Calculated properties

rev-vdW-DF2 gives Rh3In intermetallic (Pm-3m, no. 221) (keeping the Pt3In lattice) (remark: without LO-TO splitting) a top zone-centre optical mode of 181 cm^-1. DFT-r2SCAN gives Al1 Bi1 In3 P3 (R3m, no. 160) a volume of 27.0 A^3/atom. DFT-HSE06 predicts that KNaIn2IBr3 (Pm) has a computed E_gap of 3.23 eV. DFT-r2SCAN gives the strontium palladium oxide SrPdO3 (P6_322, no. 182) (remark: without LO-TO splitting) a top zone-centre optical mode of 616 cm^-1. DFT-HSE06 predicts that CaSiAs2 (I-42d) has a ΔH_f of -0.66 eV/atom. DFT-HSE06 predicts that Mo5As2P3 (P-6m2) has a computed E_gap of 0.00 eV. DFT-r2SCAN predicts that the yttrium aluminum nitride Y3AlN (Pm-3m, no. 221) (ε_biax = +0.8% in the (111) plane) has a DOS within ~0.2 eV of E_F of 0.404 states/eV per atom, a free-carrier plasma energy averaged over all directions of 3.192 eV, an ab-plane unscreened plasma frequency of 3.193 eV, a bare c-axis plasma frequency ω_p,c of 3.191 eV, a directionally averaged resistivity–mean free path product of 22.40 10⁻¹⁶ Ω m² and an in-plane ρλ product of 22.33 10⁻¹⁶ Ω m². MACE-MPA-0 (machine-learned potential) gives Al2AsSb (I-42d) a Hill-averaged shear modulus G_H of 29.17 GPa, an aggregate Young's modulus Y (VRH) of 75.53 GPa, an elastic stiffness c11 of 85.75 GPa, an elastic stiffness c12 of 48.40 GPa, an elastic stiffness c13 of 49.08 GPa and an elastic stiffness c33 of 87.09 GPa. DFT-PBEsol predicts that Bi2 Ga4 P1 Sb1 (I-4, no. 82) has a lowest optical phonon frequency at Γ (imaginary shown as negative) of 41.53 cm^-1. HSE03 predicts that MgScTiCSn (Pmmm) has a volume of 16.7 A^3/atom. DFT-HSE06 gives I2 Li5 N1 (Immm, no. 71) a computed E_gap of 3.49 eV. DFT-HSE06 gives Cl1 Cs1 Li2 Se1 (I4mm, no. 107) a computed lowest direct bandgap of 4.218 eV.